DFT results

DFT (r2SCAN) gives LaCuZnP2 in P3m1 (elements: metals) an E_form of the lowest-energy stoichiometric antisite pair of -0.01 eV.
an optimally tuned hybrid (PBE-based) predicts that AlHg₂CuS₄ in #82 has a tuned percentage of short-range HF exchange of 26.6 % and a spread of the WF selected for tuning of 0.67 Å².
DFT (r2SCAN) gives Ti₂CSb in #194 a specific surface energy of the easiest face in its most favourable termination of 0.28 J/m^2 and a Φ (lowest-energy face, lowest-energy termination) of 4.82 eV.
DFT (r2SCAN) predicts that Co₂PrGe₂(001) in #139 has a work function of 2.19 eV.
DFT (r2SCAN) gives the (100) surface of LiMgCuAl in F-43m a work function of 3.53 eV.
DFT (PBEsol) predicts that Mg₂Sc₆C in #225 has a volume per atom of 21.3 Å³ per atom.
hybrid DFT (HSE06) gives BaCaTi2O6 in Amm2 a calculated band gap of 3.67 eV.
hybrid DFT (HSE06) predicts that As₂Te₂S in #166 has a calculated direct band gap of 1.11 eV.
r2SCAN with the RPA's correction predicts that V_C⁰ in Hf₆C₅ in #12 has an energy to create a vacancy of the most electronegative constituent (RPA-corrected) of 2.34 eV.
DFT (r2SCAN) predicts that Heᵢ in Zr₈C₃N₂ in #12 has a binding energy of a single interstitial He atom of -2.21 eV, a relaxation volume Ω_rel of an interstitial helium atom of 4.5 Å³ and a change in total magnetic moment of the cell on adding one He atom of 0.00 Bohr magnetons.
DFT (r2SCAN) gives TcSc₁₆Bi₁₅O₄₈ in #1 a crystal density of 7.18 g/cc and a cohesive energy (E_coh) of 5.54 eV atom⁻¹.
r2SCAN+rVV10 predicts that V_Te⁰ in ordered Mg₀.₂Cd₀.₈Te in #119 (Te-rich) has a formation energy of 2.81 eV.
DFT (r2SCAN) gives the (0001) surface of Sc2NH in P3m1 a surface energy γ of 0.90 J/m^2.
DFT (r2SCAN) gives the (100) surface of NaLuTi2O6 in Pmc21 an IP of 5.75 eV.
DFT (r2SCAN) predicts that Ba₆Rb₂Sb₅HO(101) in #140 (remark: may be polar) has a surface energy γ of 0.48 J/m^2.
hybrid DFT (HSE06) predicts that Bi₅CsS₈ in #12 has a calculated band gap of 1.51 eV.
DFT (r2SCAN) gives fcc cobalt metal (spin polarisation off) a calculated band gap of 0.00 eV. In the lab, Co (A1, Fm-3m) shows a band gap of 0 eV (metallic, no gap).
r2SCAN+rVV10 predicts that PbZr₃C in #221 has a compression modulus of 138 GPa.
DFT (PBEsol) gives Mg₂Sc₂Y in #63 a compression modulus of 49 GPa.
DFT (r2SCAN) predicts that Co₄MgScB₄ in #11 has a volume per atom of 9.8 Å³ per atom.
DFT (r2SCAN) predicts that Zr₂ScN₃ in #12 has a formation enthalpy of -2.05 eV atom⁻¹.
DFT (r2SCAN) predicts that Pt₄Na₃Ge₄ in #217 has a net magnetization of 0.00 μB per atom.
DFT (r2SCAN) gives UVC2 in Pnma a net magnetization of 0.00 μB per atom.
DFT (r2SCAN) gives NiCoSi₂(111̄) in #11 (spin polarisation off) a work function of 4.72 eV.